TaRu₂Ag [Fm3̄m, no. 225] | SevenNet-l3i5 (machine-learned potential) | formation energy 0.01 eV/atom
rutile WO2 [P42/mnm] | RPBE | formation energy -1.67 eV/atom; vs measured: WO2 (P21/c): formation enthalpy -590.1 kJ/mol, or -2.039 eV/atom
CoPtSi₄ [P4/mmm, no. 123] | PBEsol | formation energy -0.54 eV/atom
BaSrHf2O6 [Pmm2] | r2SCAN (remark: doubtful: it includes the strain energy of another functional's geometry) | formation energy -3.72 eV/atom
ordered HgTe₀.₅S₀.₅ [P4̄m2, no. 115] | AM05 | formation energy -0.26 eV/atom
CuAlCr₄S₈ [F4̄3m, no. 216] | MACE-MPA-0 (machine-learned potential) | formation energy -0.75 eV/atom
ordered Sb₂Se₁.₅Te₁.₅, two-dimensional crystal | PBE | formation energy -0.20 eV/atom
Lu₂GaAlO₆ [Cm, no. 8] | SevenNet-l3i5 (machine-learned potential) | formation energy -2.91 eV/atom
Mn₃Ni₃SbP₂ [P6̄, no. 174] | r2SCAN (remark: doubtful: it includes the strain energy of another functional's geometry) | formation energy -0.41 eV/atom
NaTl₃ [Pm3̄m, no. 221] | MACE-MPA-0 (machine-learned potential) | formation energy -0.08 eV/atom
WNbSe4 [P-6m2] | LDA (remark: doubtful: it includes the strain energy of another functional's geometry) | formation energy -0.72 eV/atom
Bi₂Sb₄Se₆Te₃, two-dimensional crystal | RPBE | formation energy -0.24 eV/atom
RbLaHf₂O₆ [P4/mmm, no. 123] | RPBE | formation energy -3.25 eV/atom
Al5GaN6 [P4/mmm] | r2SCAN | formation energy -1.29 eV/atom
ordered Mg₀.₅Hg₀.₅Se [P3m1, no. 156] | PET-OMat-S (machine-learned potential) | formation energy -0.71 eV/atom
Pt₃Ni₃Pb₂ [P4̄m2, no. 115] | PET-OMat-S (machine-learned potential) | formation energy 0.02 eV/atom
Ta₂WPtSe₈ [P3m1, no. 156] | r2SCAN (remark: doubtful: it includes the strain energy of another functional's geometry) | formation energy -0.56 eV/atom
K₂BiNbO₆ [Fm3̄m, no. 225] | PBEsol (remark: doubtful: it includes the strain energy of another functional's geometry) | formation energy -1.89 eV/atom
TaCrN₂ [Imm2, no. 44] | PBE | formation energy -0.80 eV/atom
BaSrPbSnO6 [I-4] | PBE | formation energy -1.95 eV/atom
CsBiO2 [C2/c] | PBE | formation energy -1.33 eV/atom
VMoB₄ [Pmmm, no. 47] | PBE (remark: doubtful: it includes the strain energy of another functional's geometry) | formation energy -0.51 eV/atom
MnFe2Ni9 [P4/mmm] | LDA | formation energy -0.06 eV/atom
LiPt [Pm3̄m, no. 221] | SevenNet-l3i5 (machine-learned potential) | formation energy -0.54 eV/atom
ordered CdS₀.₅Se₀.₅ [P4/mmm, no. 123] | revPBE (remark: doubtful: it includes the strain energy of another functional's geometry) | formation energy -0.44 eV/atom
AgBeP [P4/nmm] | LDA (remark: doubtful: it includes the strain energy of another functional's geometry) | formation energy 0.00 eV/atom
HfGe₃O₈ [C2/m, no. 12] | PBEsol | formation energy -2.14 eV/atom
hafnium disilicide (HfSi₂) [Fddd, no. 70] | PBEsol | formation energy -0.62 eV/atom
TiTa₂NbCo₈ [P3m1, no. 156] | PBEsol | formation energy -0.26 eV/atom
HfNiSi₂ [Pmma, no. 51] | PBE | formation energy -0.49 eV/atom
PbGeSeS₃ [P1, no. 1] | PET-MAD-S 1.6 (machine-learned potential) | formation energy -0.25 eV/atom
TaFe2 [P63/mmc] | PET-OMat-S (machine-learned potential) | formation energy -0.21 eV/atom; vs measured: formation enthalpy -57.8 kJ/mol, or -0.2 eV/atom